## parallel bilayer of GaSe-type AlTe on InSe in AbbA CaaC stacking, stacking written from the bottom layer up, anion sites capitalized, lattice mismatch fully accommodated by strain
DFT-LDA results
remark: not checked against measurements
calculated E$_g$: 1.08 eV